Bi2K (Fd-3m) | SCAN (remark: doubtful: the k-mesh, or the interpolation on it, may be too coarse) | electronic DOS in a window of about ±0.4 eV centered on the Fermi energy 0.267 states/eV per atom
PdCdLi2 (Fm-3m) | WC | electronic DOS in a window of about ±0.4 eV centered on the Fermi energy 0.316 states/eV per atom
Zr2Mo2S7Br (Cm), far pair | revPBE (remark: doubtful) | electronic DOS in a window of about ±0.4 eV centered on the Fermi energy 0.364 states/eV per atom
AlTi2Hf2N3 (P63/mmc) | r²SCAN+rVV10 | electronic DOS in a window of about ±0.4 eV centered on the Fermi energy 0.265 states/eV per atom
WSiC2 (P63mc), Bi substituting for Si, 1 in 8 | r²SCAN+D3(BJ)-ATM+SOC | electronic DOS in a window of about ±0.4 eV centered on the Fermi energy 0.358 states/eV per atom
ordered Ta0.8Nb0.2N (Amm2) | PBE | electronic DOS in a window of about ±0.4 eV centered on the Fermi energy 0.069 states/eV per atom
TiHfGe2Si2 (F222), neutral point defect C_i, simulation box of 36 atoms | r2SCAN | electronic DOS in a window of about ±0.4 eV centered on the Fermi energy 0.323 states/eV per atom
ReRuB4 (P-6m2), neutral B vacancy (site 1 of 2), 24-atom cell | PBEsol | electronic DOS in a window of about ±0.4 eV centered on the Fermi energy 0.278 states/eV per atom